monoclinic In3 Mg1 Ni1 (P21/m, #11) was studied in r2SCAN meta-GGA, where its λ_dip (reflectance) equals 510 nm and its R_min at the reflectivity dip equals 64 %.
MgMnPt2 (P4/mmm) was studied in r2SCAN meta-GGA, where its λ_dip (reflectance) equals 400 nm and its R_min at the reflectivity dip equals 44 %.
Within r2SCAN meta-GGA, CaLaIr2Al (Imm2) is found to have a λ_dip (reflectance) of 480 nm and a R_min at the reflectivity dip of 43 %.
Within r2SCAN meta-GGA, Ba3Pt2Ag2Zn4 (P-3m1) is found to have a λ_dip (reflectance) of 440 nm and a R_min at the reflectivity dip of 46 %.
Within r2SCAN meta-GGA, orthorhombic Pt1 Rh1 Ta2 (Cmmm, #65) is found to have a λ_dip (reflectance) of 720 nm and a R_min at the reflectivity dip of 55 %.
rhombohedral Ag4 Al2 Ca1 Mg1 (R-3m, #166) was studied in r2SCAN meta-GGA, where its λ_dip (reflectance) equals 440 nm and its R_min at the reflectivity dip equals 52 %.
Within r2SCAN meta-GGA, tetragonal Fe1 Nb2 Pd1 (P4/mmm, #123) is found to have a λ_dip (reflectance) of 410 nm and a R_min at the reflectivity dip of 53 %.
hexagonal Nd1 Pt1 Sn1 (P-62m, #189) was studied in r2SCAN meta-GGA, where its λ_dip (reflectance) equals 500 nm and its R_min at the reflectivity dip equals 43 %.